Computed values

r²SCAN run on intermetallic Mg15Ti (P-6m2, No. 187) finished: Ti-3d N(EF) per eV per Ti atom = 2.10
r²SCAN run on Ba2Zn2Si (barium zinc silicide) (C2/m, No. 12) finished: Ba-5d N(EF) per eV per Ba atom = 0.78, Zn-3d N(EF) per eV per Zn atom = 0.008, Si-3p N(EF) per eV per Si atom = 0.41
r²SCAN run on intermetallic Sr2Ru5Ga9 (I4/mmm, No. 139) finished: Sr-4d N(EF) per eV per Sr atom = 0.36, Ru-4d N(EF) per eV per Ru atom = 0.59, Ga-4s N(EF) per eV per Ga atom = 0.023, Ga-4p N(EF) per eV per Ga atom = 0.23
r²SCAN run on intermetallic Hf6ZnAl (P4/mmm, No. 123) finished: Hf-5d N(EF) per eV per Hf atom = 0.98, Zn-3d N(EF) per eV per Zn atom = 0.016, Al-3p N(EF) per eV per Al atom = 0.17
r²SCAN run on intermetallic Ba3Pd2Ag3 (Cmcm, No. 63) finished: Ba-5d N(EF) per eV per Ba atom = 0.42, Pd-4d N(EF) per eV per Pd atom = 0.10, Ag-4d N(EF) per eV per Ag atom = 0.028
r²SCAN run on W2Ir3B5 (tungsten iridium boride) (Imm2, No. 44) finished: W-5d N(EF) per eV per W atom = 0.44, Ir-5d N(EF) per eV per Ir atom = 0.42, B-2p N(EF) per eV per B atom = 0.076
r²SCAN run on Bi2InO5 (bismuth indium oxide) (Pnma, No. 62) finished: Bi-6s N(EF) per eV per Bi atom = 0.17, Bi-6p N(EF) per eV per Bi atom = 0.015, In-5s N(EF) per eV per In atom = 0.002, In-5p N(EF) per eV per In atom = 0.022, O-2p N(EF) per eV per O atom = 0.19
r²SCAN run on AgNi2S4 (silver nickel sulfide) (Fd-3m, No. 227) finished: Ag-4d N(EF) per eV per Ag atom = 0.11, Ni-3d N(EF) per eV per Ni atom = 0.41, S-3p N(EF) per eV per S atom = 0.39